DFT results

We ran r2SCAN on tetragonal Li1 O27 Ta27 in P4/mmm and found that its compression modulus is 279 GPa.
We ran r2SCAN on tetragonal Au1 Bi1 W5 in P4mm and found that its magnetic moment per atom is 0.00 μB/atom.
When rhombohedral Cr3 Ni1 O6 in R3 is calculated with HSE06, the E_form is -2.02 eV atom⁻¹.
When orthorhombic La3 Pb1 Ru1 in Cmcm is calculated with r2SCAN, the volume is 32.3 Å³ per atom.
We ran HSE06+D3 on monoclinic F6 Nb1 Sn1 in C2/m and found that its E_form is -2.78 eV atom⁻¹.
When orthorhombic Al2 O6 W1 in Pbcn is calculated with HSE06, the theoretical lowest direct bandgap is 4.07 eV.
When CoPd5Ge2Si in Amm2 is calculated with r2SCAN, the E_form is -0.45 eV atom⁻¹.
We ran r2SCAN+U on orthorhombic Cr1 O3 Si1 in Fmmm and found that its ρ is 3.34 g/cm³ and its formation energy with respect to competing phases is 90 meV/atom.